crystal  symmetry  system  lab value  method  calculated band gap [eV]
Ba2CuInS4 (barium copper indium sulfide)  #14  -  -  r2SCAN  1.47
paramontroseite VO2  Pnma  no spin  VO2 (P21/c): band gap 0.6 eV (298 K)  r2SCAN+U  0.00